First-principles data

r2SCAN gives Ni5Al (space group Pmmn, No. 59) a ΔHf of -0.25 eV/atom.